Calculated properties

Crystal & Space group & Method & Formation enthalpy [eV per atom] \\
\hline
Pd₃B₂ & Pmn2₁, #31 & r2SCAN & -0.20 \\
Zr2Mo6N3 & Pmma & r2SCAN & -0.69 \\